r²SCAN run on hexagonal tungstic oxide (P63cm) finished: energy above the ground-state hull = 11 meV per atom, crystal binding energy relative to isolated atoms = 6.42 eV/atom, density = 6.37 g/cm^3, energy of formation including the spin-orbit interaction = -2.287 eV/atom; vs expt.: WO3 (P21/c): cohesive energy 2439.8 kJ/mol, or 6.3217 eV per atom (standard enthalpy of atomisation at 298 K), density 7.16 g/cm³ (specific gravity); WO3 (yellow, P21/c): formation enthalpy -200.8 kcal/mol (298 K)
r²SCAN run on tetragonal Bi1 Ni2 Y5 (I4/mcm) finished: plasma energy = 1.88 eV, root-mean-square Fermi velocity = 2.03 ×10⁵ m/s, interconnect figure of merit ρλ = 31.1 ×10⁻¹⁶ Ω m², minimum plasma frequency = 1.81 eV, largest intraband plasma frequency = 2.00 eV, best-axis ρλ = 30.3 ×10⁻¹⁶ Ω m²
r²SCAN run on rhombohedral Ca2 Cu3 Mg1 (R-3m) finished: imaginary part of the dielectric constant due to interband transitions at 3 eV = 5.4, imaginary part of the dielectric constant due to interband transitions at 5 eV = 4.0
r²SCAN run on Tl2O (R-3m) finished: r2SCAN Eg w/o SOC = 0.83 eV